monoclinic HfO2 in P21/c, defect pair of an O vacancy and an interstitial H atom, on the O site with 3 Hf neighbours at a mean 2.08 Å, net spin 0 μB at charge +1 and 1 μB at charge 0; HISS (remark: one charge is never the lowest (negative U); this method missed its lab check); (+1/0) level relative to the valence band maximum: 6.03 eV; (+1/0) level's depth below the conduction band minimum: 0.55 eV